Crystal & Case & Theory & Remark & Energy of the reaction end point, taking the isolated charge-neutral passivated site plus NH$_{3}$(g) as zero [eV] \\
\hline
SiO2 on Si(001) & Si dangling bond (backed by three Si, a model of the Pb1 centre) near the interface, 0.6 Å into the Si from interface 2, total charge 0, reaction: Si-H + NH3 → Si-NH2 + H2 & r²SCAN+rVV10 & one path at one site in one model; an end point may not be fully relaxed; not checked against measurements & -0.06 \\